Q: What does harmonic transition-state theory on RPBE//rev-vdW-DF2 give for the reaction Ru(CH3)Cp(CO)2* → RuCp(CO)2* + CH3* on Ru(0001) precovered with 1.9 (Cp) per nm² (surface cell area 1.59 nm²) (remark: may be too fast, as any rise to the separated fragments isn't counted)?
A: The base-10 logarithm of the reaction probability per incident gas molecule at 300 °C, if not blocked by the layer is -12.8.

Q: What does harmonic transition-state theory on RPBE//rev-vdW-DF2 give for the reaction NH3* → NH2* + H* on Mo(321) precovered with 14.4 NH per nm² (1.11 nm² cell) (remark: the search may have missed a lower arrangement of the layer; any barrier to entering the layer is left out)?
A: The base-10 logarithm of the reaction probability per incident gas molecule at 300 °C, if not blocked by the layer is -7.1.